amorphous SiO₂ with a surface OH density of 4.1 nm⁻², band of the bend of OH bonded to Si (mixed with the Si-O stretch of OH bonded to Si; motion of the slab's own bonds; the 2nd highest in wavenumber of 3 such; one mode per cell) at the reacting site before the step O-H* + SiMe3Cl → O-SiMe3* + HCl, 1.5 nm² surface cell
functional: r2SCAN+rVV10
remark: such values missed their lab check in r2SCAN+rVV10; one small patch, and a learned potential made the glass
harmonic wavenumber: 967 cm-1

otherwise H-covered Si(110), band of the Si-H stretch of SiH bonded to three Si (2 modes per cell) at the reacting site before the step Cl* + H* → HCl(g) (at two bonded surface atoms (Ge-Cl and Ge-H)), 1.3 nm² cell
functional: rev-vdW-DF2
harmonic wavenumber (intensity-weighted mean): 2107 cm-1